Computed values

Mg located at the Σ5 (001) twist grain boundary of bcc Mo (A = 0.99 nm² per solute) was studied in RPBE (remark: only its sign in r2SCAN was checked against measurements), where its Rice-Wang change in the work of separation per solute atom (negative if embrittling) (solute at its most stable site on either fracture surface) equals -1.70 eV.